4H(a)-tantalum diselenide by rVV10 -> electronic density of states near the Fermi level (within about 0.4 eV) 0.692 states/eV per atom
(100)-oriented MnBiS2Br surface (C2/m), 6.2 Å film by GGA-PBEsol (remark: not the ground state) -> largest on-site spin moment 4.111 μ_B
gold (Au) (Im-3m), Zr_Au defect, 1 in 32 by r²SCAN+D3(BJ)-ATM (remark: doubtful) -> ΔE_sub -1.8 eV
(100)-oriented HfCuGeSi surface (P4/nmm), 11.1 Å film by TASK -> electronic density of states near the Fermi level (within about 0.2 eV) 0.374 states/eV per atom